We ran PBEsol ΔSCF on r²SCAN+rVV10 geometries on a surface Co atom (bonded to 9 Co, and to O and C of the adsorbate; 0.1 Å above the adsorbate-free surface's top heavy atom) beside the adsorbed product of the step OMe* → O* + CH3* (earlier: OMe is adsorbed alone) on pristine cobalt (0001) substrate (adsorbed at a surface density of 1.19 × 10¹⁴ per cm²) (remark: its calibration, in a metal, may not carry over; the product may have lower forms; about the mean of a spin-split line) and found that its Co 2p3/2 core-level binding energy relative to EF (calibrated against one experimental peak) is 778.31 eV.
We ran HSE06 on r²SCAN+rVV10 geometries on Y-V co-doped Pbcn HfO2 (3.12 cat.% Y, 3.12 cat.% V) (fully relaxed, single Hf30YVO64 SQS) (remark: not checked against measurements) and found that its HOMO offset relative to the polar orthorhombic Pca2_1 phase, with levels aligned at the anions is -0.39 eV and its ΔE_CBM vs polar Pca21 phase (anion alignment) is 0.23 eV.
We ran DD-PBE0 on HSE06 geometries on a nearest-neighbor Mg_In–F_i pair in bixbyite indium(III) oxide (space group Ia-3, #206) (charge -1, spin 1/2, on the In site with 6 O at a mean 2.18 Å, about C1 symmetry, nucleus: Mg with 6 O at 2.01 to 2.20 Å, part of the defect, 2.01 Å from the atom with the most spin) (remark: a lower, rearranged state exists) and found that its ²⁵Mg quadrupolar coupling constant CQ is -7.77 MHz and its local spin population from Voronoi analysis is -0.004 electrons.
We ran r²SCAN+rVV10 on the etch step PF3(g) → F (on 1 Al) + PF2 (on 1 O) (PF3 breaking its P-F bond) on bare surface of noncrystalline Al2O3 (1.11 nm² slab model) (remark: one patch of a glass that a learned potential made) and found that its calculated E_gap (thin slab, incl. surface states, before reaction) is 4.30 eV, its calculated Eg of the thin slab at the TS, surface states included is 4.14 eV and its calculated electronic gap of the thin slab model with surface-bound products, counting surface states is 4.45 eV.
When the band of the symmetric N-H stretch of weakly hydrogen-bonded NH2 bonded to Hf and Si (the higher in wavenumber of 2 such; one mode per cell) at the reacting site before the step N-HfCl(NH2)2* + NH3 → N-Hf(NH2)3* + HCl (earlier: HfCl4 binds at N-H and loses Cl as HCl, then NH3 replaces the grafted group's Cl with NH2, releasing HCl (twice)) on (0001)-oriented β-Si3N4 with 6.0 NH2 and 6.0 NH surface species per nm² (A_cell = 1.5 nm²) is calculated with rev-vdW-DF2 (remark: not checked against measurements), the infrared band strength per cell for out-of-plane polarisation is 0.0 km/mol.
When the short-circuited TiN(111)/wz-Al0.67Sc0.33N(0001)/TiN(111) heterostructure with each electrode terminated by its Ti plane (8 cation planes thick, ordered alloy with zigzag chains of the rarer cation, rock-salt TiN strained to fit the film, abrupt single-domain model, with Sc in place of all the outermost cations at its top interface) is calculated with PBEsol with a finer k-mesh on r²SCAN+rVV10 geometries (remark: not checked against measurements; the electrode is strained by up to 5.6%), the ΔE (Pup state minus P_down state) is 0.47 J/m^2.
When Ni dissolved in orthorhombic zirconium disilicide (space group Cmcm, #63) (chemical potentials bounded by the elemental phases or spontaneous vacancy formation, competing compounds not considered) is calculated with optB86b-vdW on r²SCAN geometries (remark: not checked against measurements), the equilibrium activation energy for diffusion by the interstitial mechanism, relative to its most stable site (Zr-rich limit) is 3.15 eV and the equilibrium activation energy for diffusion by the interstitial mechanism, relative to its most stable site (Si-rich limit) is 3.02 eV.
We ran DFT (LDA) on Pca2₁ Hf0.5Zr0.5O2 with Mg on 6.25% and W on 6.25% of the cation sites (fully relaxed, one Hf14Zr14Mg2W2O64 SQS, uniform shift-across (SA) switching path through Pbcm, O passing through the cation planes) (remark: the same calculation in r2SCAN+rVV10 missed its lab check; real films switch at far lower fields) and found that its intrinsic Ec from the steepest slope of the path (forward) is 16.6 MV/cm and its theoretical intrinsic coercivity from the steepest slope of the polarization-reversal path, backward is 15.9 MV/cm.
When W_Zr in ordered Hf0.5Zr0.5O2 (space group Cmmm, #65) (at the chemical-potential limit giving the lowest formation energy, Δμ(W) = 0 eV, Δμ(Zr) = -4.94 eV (elemental references)) is calculated with r²SCAN with HSE06 band edges (remark: the host itself is unstable; the chemical potentials are unsure; not checked against measurements), the energy of formation for net charge -2 with the electron chemical potential at the VBM is 9.80 eV and the energy of formation for net charge -3 with the electron chemical potential at the VBM is 14.76 eV.
When one impact of a neutral 5 eV Cl atom on amorphous SiO2 with 1.4 free OH per nm² (incident along the normal, aimed at a point 0.1 Å from the highest Si atom, on a line that passes 1.28 Å from O at the top and 1.96 Å from H 0.1 Å above the top, slab at 0 K) is calculated with r²SCAN molecular dynamics (remark: not checked against measurements; one trajectory, not a mean; a learned potential made the glass), the Cl reflection angle (from the surface normal) is 48 ° and the angle through which the reflected Cl projectile is deflected from its original direction is 132 °.
When an In atom (bonded to 5 O at 2.06 to 2.23 Å) in amorphous oxide with a metal composition of In:Ga:Zn = 2:1:2 (melt-quench model no. 6, without defects) is calculated with r²SCAN with semicore states (remark: such values missed their lab check, which had only other elements; a learned potential made the glass), the C_Q(¹¹⁵In) is -268 MHz.
When a Ga atom (bonded to 5 O at 1.84 to 2.09 Å) in amorphous Ga-Zn oxide (Ga:Zn = 5:1) (defect-free, quenched sample 8) is calculated with r²SCAN with semicore states (remark: such values missed their lab check; a learned potential made the glass), the ⁷¹Ga C_Q is -16.7 MHz.
When the elementary step CH3OH* → CH3O* + H* on EtCp-covered Ir(111) (1.9 EtCp nm⁻²) (lateral cell area: 1.61 nm²) is calculated with RPBE//rev-vdW-DF2 (remark: it binds differently on the clean surface; the clean surface's cell may differ in width), the transition-state energy relative to that on the clean surface, both referenced to the gas phase is 0.40 eV.
We ran hybrid DFT (HSE06) on La on Zr's site next to N on O's site in monoclinic ZrO2 (space group P21/c) (charge +3, spin 1/2, on the O site with 3 Zr at a mean 2.09 Å, about C1 symmetry, nucleus: O with 4 Zr at 2.11 to 2.29 Å, 2.56 Å from the atom with the most spin) and found that its ¹⁷O principal hyperfine coupling constant (smallest in magnitude) is -6.30 MHz, its oxygen-17 hyperfine interaction tensor eigenvalue with the middle absolute value is -6.36 MHz, its oxygen-17 hyperfine interaction tensor eigenvalue farthest from zero is -15.2 MHz and its core correction A1c to the ¹⁷O Fermi-contact hyperfine coupling is 2.05 MHz.
We ran r²SCAN+rVV10//rev-vdW-DF2 on the reaction Ni(CH2CHCH2)(Cp)* → Ni(Cp)* + CH2CHCH2* on Ni/Si-terminated NiSi(111) precovered with 2.6 N(CH3)2 per nm² (1.16 nm² cell) (remark: the same calculation in rev-vdW-DF2 missed its lab check on clean surfaces' barriers; the barrier may be too high, as the path starts above the reactants' lowest state; the layer rearranges into a higher form than its reference, and a lower one may exist; any barrier to entering the layer is left out) and found that its apparent activation barrier, referenced to the gas-phase reactant is -0.42 eV.
We ran hybrid DFT (HSE06) on a nearest-neighbor Cd_Ga–Zn_Ga pair in wurtzite gallium nitride (space group P63mc, #186) (charge -1, spin 1/2, about C1 symmetry, nucleus: Zn with 4 N at 2.00 to 2.02 Å, part of the defect, 2.01 Å from the atom with the most spin) and found that its ⁶⁷Zn electric quadrupole coupling e²qQ/h is 16.9 MHz, its quadrupole asymmetry parameter is 0.56, its local spin population from Voronoi analysis is 0.024 electrons, its atomic s spin population ρs (PAW sphere) is -0.007 electrons, its site-projected net spin of p character (PAW sphere) is 0.003 electrons and its d contribution to the site's PAW-sphere spin magnetisation is 0.032 electrons.
We ran r²SCAN molecular dynamics on one impact of a neutral 25 eV He atom on pristine tungsten (100) surface (normal incidence, impact parameters 1.18 and 1.79 Å to two top-layer W atoms, slab at 0 K, depth measured from the topmost host atom, positive inward) (remark: one trajectory, not a mean) and found that its depth of the projectile at t = 12.5 fs is 0.50 Å, its depth of the projectile at t = 15.3 fs is 0.96 Å, its depth of the projectile at t = 30.4 fs is 2.43 Å, its depth of the projectile at t = 46.3 fs is 1.21 Å, its depth of the projectile at t = 87.4 fs is 2.93 Å and its depth of the projectile at t = 140.3 fs is 3.40 Å.
We ran r²SCAN on HSE06 geometries on O on P's site next to a vacancy of Ga in zinc-blende GaP (space group F-43m) (charge 0, spin 1, about C3v symmetry, nucleus: Ga with 4 P at 2.34 to 2.37 Å, 2.34 Å from the atom with the most spin, mean of 3 alike) and found that its local spin population from Voronoi analysis is 0.004 electrons.
We ran RPBE on r²SCAN geometries on Ag migration by the vacancy mechanism in NbC (space group Fm-3m) (on C's site, paired with a vacancy of C) (remark: the same calculation in r2SCAN missed its lab check; the ideal crystal is unstable in this method) and found that its Q at fixed vacancy concentration is 2.89 eV.
When Ag at the Σ3(110) twist GB in bcc Mo (solute in place of Mo, solute density per area 2.37 nm⁻²) is calculated with r²SCAN + Landauer transport (remark: this method missed its lab check on pure metals' clean boundaries; may not be converged), the added area-specific resistance vs. the undoped boundary is 0.149 fΩ m², the resistance-area product is 0.909 fΩ m², the average probability of electron reflection is 51.3 % and the Landauer conductance per unit cross-sectional area is 0.5638 ×10¹⁵ S/m².
When an O atom (bonded to 3 Zn; 3.68 Å from the defect) at interstitial H (charge +1; as a hydroxyl; nearest metals Zn at 2.3 Å, Zn at 2.4 Å, Ga at 2.5 Å, Zn at 2.8 Å and Zn at 3.0 Å) in a-GaZnO (Ga:Zn = 1:2) is calculated with DFT (r2SCAN) (remark: not checked against measurements; a learned potential made the glass; without the cell's charged background, about 0.2 eV higher per unit of positive charge; with the core hole its sign may differ), the initial-state contribution to the O 1s binding energy shift from the average over O atoms in the defect-free film is -0.68 eV and the change in the atom's initial-state O 1s binding energy on introducing the defect is -0.09 eV.
When a nearest-neighbor F_O–Fe_Ga pair in monoclinic gallium(III) oxide (charge 0, spin 2, on the O site with 3 Ga at a mean 1.91 Å and the Ga site with 6 O at a mean 2.00 Å, about C1 symmetry, nucleus: Fe with 5 O at 1.98 to 2.19 Å and 1 F at 2.26 Å, part of the defect and with the most spin) is calculated with PBEsol on HSE06 geometries (remark: transition-metal guests' couplings missed their lab check; the orbital term is left out, and may be large), the isotropic component of the ⁵⁷Fe A tensor is -16.4 MHz and the iron-57 axial hyperfine constant (A∥ − A_iso)/2 is 4.84 MHz.
When N on O's site next to Ti on Hf's site in monoclinic HfO2 (space group P21/c) (charge +2, spin 1/2, on the O site with 3 Hf at a mean 2.08 Å, about C1 symmetry, nucleus: Hf with 7 O at 2.02 to 2.25 Å, 3.04 Å from the atom with the most spin) is calculated with DD-PBE0 on HSE06 geometries (remark: hardly checked against measurements for such a metal; the isotropic part lacks core polarization), the isotropic hyperfine coupling constant of ¹⁷⁷Hf is 29.9 MHz and the axial part (A∥ − A_iso)/2 of the ¹⁷⁷Hf hyperfine tensor is 2.86 MHz.
We ran PBEsol on rescaled r²SCAN geometries on I bound to the Ru vacancy in cubic ruthenium aluminide (space group Pm-3m, #221) (I with 7 Ru and 7 Al neighbors, one Al leaving its site to form the antisite Al_Ru) (remark: not checked against measurements; the lowest interstitial has a host atom off its site, which may take a high barrier to reach; the small cell strains the interstitial, raising its energy) and found that its binding energy Eb between the vacancy and the I interstitial (zero-point vibrations omitted, positive if binding is favourable) is 6.20 eV and its energy released when the vacancy captures an interstitial I atom (positive if exothermic, with r²SCAN zero-point correction) is 6.20 eV.